aqueous cleavage of the Si-O bond of SiF3-OSO2OH (a cluster model of SiO2 in sulfuric acid) by F⁻, 3 added explicit waters, c(etchant) = 1 mol/L, associative path instead of the lowest path located
functional: ωB97M-V/SMD//B3LYP-D4
remark: this method missed its lab check
Gibbs energy barrier at 25 °C (largest rise from the reactants or any minimum reached first): 23.8 kJ/mol

aqueous oxidation of the Si-H bond of Si-H at a corner of a ten-atom cage cut from silicon and capped with H, as on a (111) face (a cluster model of silicon) by H2O2, 3 additional H2O treated explicitly, etchant at 1 mol dm⁻³, oxidation in one elementary step as an alternative to the lowest route found
functional: ωB97M-V/SMD//B3LYP-D4
remark: this method missed its lab check; probably too high, as this functional overestimates saddles with a long O-O bond
Gibbs energy barrier at 25 °C (largest rise from the reactants or any minimum reached first): 174.2 kJ/mol

Si–N bond cleavage by aqueous H2PO4⁻ in the silicon nitride cluster model Si(NHSiH3)2(OH)-NHSiH3, second alternative to the lowest reaction path found, via an associative mechanism, 3 extra explicit waters, c(etchant) = 1 mol/L
functional: r2SCAN-D4/SMD//B3LYP-D4
remark: this method missed its lab check; ωB97M-V's Si-N barriers are far below those from measured etch rates
Gibbs energy barrier at 25 °C (largest rise from the reactants or any minimum reached first): 59.5 kJ/mol

the aqueous cleavage of the Si-Si bond of SiH(GeH3)2-SiH3 (a cluster model of SiGe) by HF2⁻, 3 further explicit waters, etchant at 1 mol/L, a second alternative to the lowest path found, associative path
functional: r2SCAN-D4/SMD//B3LYP-D4
remark: this method missed its lab check
Gibbs energy barrier at 25 °C (largest rise from the reactants or any minimum reached first): 117.6 kJ/mol

aqueous cleavage of the Al-O bond of Al(OH)2(H2O)-OSi(OH)3 (a cluster model of a silicate of Al) by NH2OH (by its O), 3 additional explicit H₂O, etchant at 1 mol L⁻¹, path starting with binding of the new group at the metal center
functional: ωB97M-V/SMD//B3LYP-D4
remark: this method missed its lab check; the metal has fewer neighbors than in many solids, so may react far more easily than its film; the metal may hold too few waters; ωB97M-V's barriers on metals are below measured ones; forms with a further bridge, which can be much lower, were left out
Gibbs energy barrier at 25 °C (largest rise from the reactants or any minimum reached first): 55.9 kJ/mol
log10 of the Eyring rate per bond in s⁻¹ (25 °C, 1 mol/L of etchant): 3.0

Si–C bond cleavage in the SiC or SiCO cluster model Si(OH)3-CH2SiH3 by HF in aqueous solution, no further explicit waters, etchant at 1 mol/L, a second alternative to the lowest path found, dissociative path
functional: ωB97M-V/C-PCM//B3LYP-D4
remark: this method missed its lab check
Gibbs energy barrier at 25 °C (largest rise from the reactants or any minimum reached first): 167.5 kJ/mol

In–N bond cleavage by aqueous HF in [In(OH)3–NH2]⁻ (a cluster model of InN in alkaline solution), 3 additional explicit H₂O, etchant at 1 mol L⁻¹, path starting with binding of the new group at the metal center
functional: ωB97M-V/C-PCM//B3LYP-D4
remark: this method missed its lab check; the metal has fewer neighbors than in many solids, so may react far more easily than its film; the metal may hold too few waters; ωB97M-V's barriers on metals are below measured ones
Gibbs energy barrier at 25 °C (largest rise from the reactants or any minimum reached first): 40.1 kJ/mol
log10 of the Eyring rate per bond in s⁻¹ (25 °C, 1 mol/L of etchant): 5.8

H3PO4-facilitated water attack on cluster-modeled SiCN (Si(NH2)3-N(CH3)SiH3) with Si-N bond rupture in an aqueous medium, explicit solvation by 3 further H2O, 1 mol dm⁻³ etchant, by an associative mechanism
functional: ωB97M-V/SMD//B3LYP-D4
remark: this method missed its lab check; probably overstates the barrier, as another protonated group would leave first; rough, as its top isn't a saddle; B3LYP-D4 and ωB97M-V disagree, so the saddle may be misplaced; ωB97M-V's Si-N barriers are far below those from measured etch rates
Gibbs energy barrier at 25 °C (largest rise from the reactants or any minimum reached first): 80.2 kJ/mol
log10 of the Eyring rate per bond in s⁻¹ (25 °C, 1 mol/L of etchant): -1.2

the aqueous cleavage of the Si-O bond of Si(OPO(OH)2)(OSiH3)2-OSiH3 (a cluster model of SiO2) by water, 3 further explicit waters, in pure water, associative path
functional: PBE0-D3(BJ)/SMD//B3LYP-D4
remark: this method missed its lab check
Gibbs energy barrier at 25 °C (largest rise from the reactants or any minimum reached first): 69.1 kJ/mol
log10 of the Eyring rate per bond in s⁻¹ (25 °C, in pure water): 0.7

water-induced Si–H scission in the Si model cluster SiH(SiH3)2-H under aqueous conditions, 1 further explicit water, in pure water, direct path with no adduct
functional: r2SCAN-D4/SMD//B3LYP-D4
remark: this method missed its lab check
Gibbs energy barrier at 25 °C (largest rise from the reactants or any minimum reached first): 143.3 kJ/mol
log10 of the Eyring rate per bond in s⁻¹ (25 °C, in pure water): -12.3

aqueous cleavage of the Ge-O bond of Ge(OH)3-OSiH3 (a cluster model of SiGe's oxide) by water (helped by NH3), explicit solvation by 3 further H2O, 1 mol dm⁻³ etchant, by an associative mechanism
functional: r2SCAN-D4/SMD//B3LYP-D4
remark: this method missed its lab check
Gibbs energy barrier at 25 °C (largest rise from the reactants or any minimum reached first): 29.2 kJ/mol
log10 of the Eyring rate per bond in s⁻¹ (25 °C, 1 mol/L of etchant): 7.7

the aqueous cleavage of the Ge-Si bond of GeH(GeH3)2-SiH3 (a cluster model of SiGe) by OH⁻, 3 further explicit waters, etchant at 1 mol/L, direct path with no adduct
functional: ωB97M-V/C-PCM//B3LYP-D4
remark: this method missed its lab check; ωB97M-V's barriers for Ge and SiGe are far above those from measured etch rates
Gibbs energy barrier at 25 °C (largest rise from the reactants or any minimum reached first): 120.7 kJ/mol
log10 of the Eyring rate per bond in s⁻¹ (25 °C, 1 mol/L of etchant): -8.4

the aqueous cleavage of the Si-O bond of Si(OH)2F-OSi(OH)3 (a cluster model of SiO2) by HF with H3O⁺, 3 further explicit waters, etchant at 1 mol/L, its parts already together, associative path
functional: r2SCAN-D4/SMD//B3LYP-D4
remark: this method missed its lab check
Gibbs energy barrier at 25 °C (largest rise from the reactants or any minimum reached first): 35.7 kJ/mol
log10 of the Eyring rate per bond in s⁻¹ (25 °C, 1 mol/L of preassociated etchant): 6.5

aqueous cleavage of the Si-F bond of Si(OH)3-F by HO2⁻ (keeping its O-O bond), explicit solvation by 3 further H2O, 1 mol dm⁻³ etchant, by an associative mechanism
functional: PBE0-D3(BJ)/SMD//B3LYP-D4
remark: this method missed its lab check
Gibbs energy barrier at 25 °C (largest rise from the reactants or any minimum reached first): 39.3 kJ/mol
log10 of the Eyring rate per bond in s⁻¹ (25 °C, 1 mol/L of etchant): 5.9

aqueous cleavage of the Si-O bond of Si(OSi(OH)3)F2-OSi(OH)3 (a cluster model of SiO2) by F⁻, explicit solvation by 3 further H2O, 1 mol dm⁻³ etchant, by an associative mechanism
functional: LC-ωPBE-D3(BJ)/SMD//B3LYP-D4
remark: this method missed its lab check
Gibbs energy barrier at 25 °C (largest rise from the reactants or any minimum reached first): 46.1 kJ/mol
log10 of the Eyring rate per bond in s⁻¹ (25 °C, 1 mol/L of etchant): 4.7

the aqueous cleavage of the Si-N bond of SiF3-N(SiH3)2 (a cluster model of silicon nitride) by H2PO4⁻, 3 further explicit waters, etchant at 1 mol/L, associative path
functional: PBE0-D3(BJ)/SMD//B3LYP-D4
remark: this method missed its lab check; another path, with a much lower barrier, may be taken instead; ωB97M-V's Si-N barriers are far below those from measured etch rates
Gibbs energy barrier at 25 °C (largest rise from the reactants or any minimum reached first): 40.5 kJ/mol
log10 of the Eyring rate per bond in s⁻¹ (25 °C, 1 mol/L of etchant): 5.7